Computed values

crystal	symmetry	theory	computed bandgap energy [eV]
AlGaN2	P3m1	GW (G0W0@PBE)	4.1
CdHF	F-43m	GW (G0W0@PBE)	3.3